* Ca4MgTe3S2 [Imm2]: HSE06 (remark: doubtful: the cell and its end members may not have kept one structure) Ca4MgS5–Ca4MgTe5 mixing energy (Immm endmembers as reference) 58.65 meV per atom